First-principles data

Calculations on H_i defect in amorphous In-Ga-Zn oxide, cation ratio In:Ga:Zn = 10:1:1 (mean over 3 sites with 1 In around the site, Fermi level at the conduction band minimum, against ½H2) with DFT-HSE06 (remark: a learned potential made the glass; not checked against measurements) yield a formation energy in charge state -1 (hydride configurations only for charge -1) of 1.07 eV.

Calculations on one added water molecule (whole or as two hydroxyls) in amorphous In-Ga oxide (In:Ga = 1:2) (mean over sites beside voids, Fermi level at the conduction band minimum, against water vapour) with DFT-r2SCAN (remark: a learned potential made the glass; not checked against measurements, and a related check on crystals missed; without dispersion) yield a formation energy (charge 0, as two hydroxyls) of -1.12 eV and a formation energy (charge 0, as a whole molecule) of -0.28 eV.

With rev-vdW-DF2, we obtain for BBB/RuSi(110) (CsCl-type, Ru/Si-terminated) (remark: this method missed its lab check; the surface itself rearranges) a reaction energy of formation from gaseous BH3 and gaseous H2 of -1.53 eV.

With RPBE//rev-vdW-DF2, we obtain for CH3CHOH on Co(0001) (remark: the same calculation in rev-vdW-DF2 missed its lab check) a formation energy relative to CH4(g), H2O(g) and H2(g) of 2.91 eV.